Task: estimate the r2SCAN on r2SCAN+rVV10 geometries result for a surface Hf atom (bonded to 5 O and N, and to S of the adsorbate; 1.2 Å below the adsorbate-free surface's top heavy atom) beside intact adsorbed EtSH on aminated monoclinic HfO2(001), with 3.8 bridging NH2 and 3.8 bridging OH per nm² (coverage 0.95 per nm²) (remark: the surface is metastable, as it has a lower form).
Answer: atoms-in-molecules (AIM) charge on Hf in the ground state 2.58 e and Bader atomic charge q(Hf) in the core-hole final state, hole charge counted 2.69 e